Computed values

Compound	Case	Functional	Remark	Vertical charge transition level above the GaN VBM (charge +3 → +2) [eV]	Reorganization energy in the final charge state, q = +3 → +2 [eV]	Configuration coordinate displacement ΔQ for the +3/+2 transition [amu^½ Å]
N substituting for O near the SiO2/GaN interfaces on both polar faces	1.2 Å deep in a-SiO2 on N-face GaN (000-1), interface 2, 2 Si neighbours	HSE	one site in one model; one charge is only metastable; includes a wider rearrangement of the stack; not converged with the cell's size; this method missed its lab check; includes rebonding	0.79	1.46	3.2